DFT results

Q: What does HSE give for the (010) surface of Sr3Pd2Sn3 (C2/m) (11.7 Å film) (remark: doubtful: it includes the strain energy of another functional's geometry)?
A: The γ_surf is 1.05 J m-2.

Q: What does rev-vdW-DF2 give for a Cl dopant on a Se site (Cl_Se) (site 4 of 4) in HfZr2TaSe8 (C2/m) (1 of 16 replaced) (remark: doubtful: it includes the strain energy of another functional's geometry)?
A: The substitution energy is -0.82 eV.